antipolar Pbca HfO$_{2}$ (100) slab in vacuum (6 cation layers), Miller indices refer to a 10.0 × 5.2 × 5.0 Å cell, 1 O per 26 Å² cell on each surface replaced by 2 F each | HSE06 on r2SCAN+rVV10 geometries (remark: this method missed its lab check; the k-mesh can miss a band edge) | ionisation energy from the bulk band edge (mean of both faces): 10.06 eV
gaseous MoBr2⁺, quartet, cation of: molybdenum dibromide | ωB97X-D3(BJ) | Hirshfeld charge q(Mo): 0.82 e | Hirshfeld charge on each Br atom: 0.09 e | Hirshfeld spin on Mo: 2.90 | integrated spin density on each Br atom (Hirshfeld partitioning): 0.05
the reaction Al(N(CH3)2)I2* → AlI2* + N(CH3)2* on Al-terminated Al3Ti(110) | r2SCAN+rVV10//rev-vdW-DF2 (remark: the same calculation in rev-vdW-DF2 missed its lab check) | reaction barrier measured from the adsorbed reactant: 0.91 eV | transition-state level on the energy profile, with the gas-phase reactant as zero: -1.89 eV
neutral Si–O bond hydrolysis in Si(OH)$_{3}$–OSiH$_{3}$ (SiO$_{2}$ cluster model) in water, in neat water with 4 additional explicit waters, associative route | PBE0-D3(BJ)/SMD//B3LYP-D4 (remark: this method missed its lab check; in ωB97M-V/SMD it lies below a neighboring minimum, so is no barrier from that side) | ΔG‡(TS2, H transfer) measured from the separated reactants at 25 °C: 76.4 kJ mol⁻¹ | ΔG(separated reactants → Si-O cleavage TS3) at 25 °C: 74.4 kJ mol⁻¹
CO(ads) → C(ads) + O(ads) over Si-terminated CoSi$_{2}$ (111) | RPBE//rev-vdW-DF2 (remark: not checked against measurements; the surface itself rearranges) | reaction energy at infinite separation of the adsorbed species: 1.83 eV
AsGa (F$\bar{4}$3m, no. 216), Si_Ga at the (110) APB, with an in-plane translation away from the ideal structure, q = +1 | HSE06 on r2SCAN geometries (VASP) (remark: not checked against measurements; the reference site may not be converged) | segregation energy at the site closest to the fault plane (negative = bound): -0.215 eV
a-Si$_{3}$N$_{4}$ with 4.3 NH$_{2}$/nm² and 4.3 NH/nm², reaction [C5H9O2]* + Hf(NMe2)4 → NMe2* + [C5H9O2]Hf(NMe2)3 (Hf(NMe2)4 = tetrakis(dimethylamido)hafnium) at a full inhibitor layer of pivalic acid (bound by tBuCOOH + NH2* → C5H9O2* + NH3; 3.4 per nm²), in-plane cell area 1.16 nm², pressure of the gas 10 Pa | transition-state theory on HSE06-D3(BJ)//r2SCAN+rVV10 (remark: not checked against measurements; from a constrained structure, not a true saddle; its edge-sharing tetrahedra may be unusually reactive; one patch of a glass that a learned potential made; other bonds change too; the slab has a lower form; with estimated vibrations) | activation energy of the reaction from the adsorbed state, from the local Arrhenius slope at 250 °C: 6.24 eV | log10 of the rate constant from the adsorbed state in s⁻¹ at 250 °C: -51.6 | log10 of the reactive sticking probability at 250 °C: -65.3
otherwise H-covered diamond(001)-2×1, reaction C2H4(g) → C2H4* (addition to dangling bonds; one C atom bonds to the bare site) at a bare C atom, a neighbouring C bears H, 1.01 nm² cell | r2SCAN+rVV10 | d(C–C) at the TS (bond formed): 2.39 Å | lower limit of the transition-state imaginary frequency: 192 1/cm